Computed values

| crystal | symmetry | functional | E_f [eV atom⁻¹] |
|---|---|---|---|
| monoclinic PbLaO5N | Cm | vdW-DF-cx | -1.6 |
| trigonal Rh2Co4Mn3Ge3 | P-3m1 | r²SCAN | -0.4 |